DFT results

DFT-PBEsol run on beta-SO3 (P21/c), Pt substituting for S, 12.5% Pt finished: total spin moment m_s of the cell = 2 Bohr magnetons, maximum local spin moment = 0.615 Bohr magnetons
SG4 run on Hf₅ZrO₂ (C2) finished: DOS within ~0.4 eV of E_F = 0.572 states/eV per atom, ΔE_mix vs. P6322 Zr₃O and P6322 Hf₃O = 0.023 meV/atom
SevenNet-0 (machine-learned potential) run on Rb₂Au₆SnSi (R3m) finished: max. Γ phonon freq. (computed cell) = 255.0 cm^-1
SOGGA run on In₄P₃As(11-20) (P3m1), t_film = 4.2 Å finished: valence band maximum below the vacuum level = 5.47 eV
PET-OMAD-S (machine-learned potential) run on Mg₃AgCu₂ (P4/mmm), neutral vacant Cu site (Va(Cu)), pure-element reservoirs, 24-atom supercell finished: ΔE_f = 0.43 eV
MS-PBEl run on NbWMo₂(110) (F-43m), t_film = 6.7 Å finished: DOS within ~0.2 eV of E_F = 1.068 states/eV per atom
DFT (LDA) run on CdSbO2Cl (P21/m), (110) surface, 13.2 Å film (remark: doubtful: it includes the strain energy of another functional's geometry) finished: surface energy γ = 0.57 J m⁻²
DFT-PBEsol run on Fr₃CsCuBr₃ (Amm2) finished: bulk modulus B_0 = 11 GPa
hybrid DFT (HSE06) run on Hf₉TiIn₂ (P4/mmm) finished: DOS within ~0.4 eV of E_F = 0.787 states/eV per atom
DFT-PBEsol run on Ru₂NiAl₃(110) (P4/mmm), t_film = 8.4 Å finished: DOS within ~0.2 eV of E_F = 0.768 states/eV per atom
hybrid DFT (HSE06) run on Cs₂CaZn₂S₄ (C2/m) finished: bulk modulus B_0 = 30 GPa
r2SCAN+rVV10 run on Zr₃GeO₈ (I-42m), Ag dopant on a Ge site (Ag(Ge)), site fraction 1/4 finished: total spin moment m_s of the cell = 1 Bohr magnetons, maximum local spin moment = 0.481 Bohr magnetons
DFT (r2SCAN) run on r-TiAl₂, Zn dopant on a Ti site (Zn(Ti)), site fraction 1/8 finished: DOS within ~0.4 eV of E_F = 0.428 states/eV per atom
DFT-PBEsol run on Sr₂MgGa₇ (P-4m2) (remark: doubtful: it relaxed to a cell whose proportions differ from the given one's by over 8%) finished: DOS within ~0.4 eV of E_F = 0.268 states/eV per atom
DFT-PBEsol run on Ga7P3As3Sb (Cm), neutral P vacancy (site 3 of 3), 42-atom cell (remark: doubtful: it relaxed to a cell whose proportions differ from the given one's by over 8%) finished: calculated HOMO-LUMO energy gap ΔE_HL = 0.000 eV
EV93 run on Nb₂W₂O₁₁ (R-3m), 2D slab, thickness 1 layer finished: electron affinity χ = 5.96 eV
DFT-PBEsol run on Y3IrO7 (Cmcm) finished: V/N = 12.5 Å³ per atom
hybrid DFT (HSE06) run on BeZn₃SeS₃ (R3m) finished: mass density = 4.121 g cm⁻³, mean NN distance = 2.235 Å, unit cell dimension a = 7.555 Å, cell length c = 9.301 Å, avg. distance from Se to its 4 NNs = 2.380 Å, avg. distance from S to its 4 NNs = 2.301 Å
hybrid DFT (HSE06) run on Co5GeSi4 (P4/m), (101) surface, 9.7 Å film finished: workfunction = 4.68 eV
HISS run on CaMgZn₂Al (I-4m2) finished: DOS within ~0.4 eV of E_F = 0.390 states/eV per atom
DFT-PBEsol run on MnCo₅ (P4/mmm) (remark: doubtful) finished: V/N = 10.3 Å³ per atom
rVV10 run on Ge₃Bi₂Te₆ (P1) finished: unit cell dimension a = 4.343 Å, lattice parameter b = 4.344 Å, cell length c = 21.95 Å
HISS run on Ga₄AlSb₅(100) (I-4), t_film = 19.4 Å finished: electron affinity χ = 3.92 eV
DFT-PBEsol run on Ti₂Al (Pnma) finished: calculated bandgap = 0.00 eV
hybrid DFT (HSE06) run on Zr₂S₃(010) (C2/m), t_film = 21.4 Å finished: workfunction = 4.07 eV
DFT-PBEsol run on GeSi3C (R-3m) finished: bulk modulus B_0 = 98 GPa
DFT-PBEsol run on Fe4Co5Ni7 (P2/m), neutral Fe vacancy (site 3 of 4), 32-atom cell finished: DOS within ~0.4 eV of E_F = 1.002 states/eV per atom, spin polarization P close to the Fermi level = -49.19 %, total spin moment m_s of the cell = 43.58 Bohr magnetons, maximum local spin moment = 2.744 Bohr magnetons
MS-PBEl run on HfNb2VN4 (P3m1) finished: DOS within ~0.4 eV of E_F = 0.304 states/eV per atom
DFT-PBEsol run on Ni6SnSe2 (I4mm), (100) surface, 7.3 Å film finished: DOS within ~0.2 eV of E_F = 0.797 states/eV per atom
DFT-PBEsol run on SnZrBr6 (R-3) finished: Debye temperature derived from elastic moduli = 158.8 K
r2SCAN+D3(BJ)-ATM run on Bi₂Se₃O₁₀ (C2/c), As dopant on a Se site (As(Se)) (3-fold site), site fraction 1/6 finished: substitution energy = -0.23 eV
rev-vdW-DF2 run on Ir₃Al₄ (R-3m), neutral vacant Al site (Va(Al)) (11-fold site), 28-atom supercell finished: DOS within ~0.4 eV of E_F = 0.411 states/eV per atom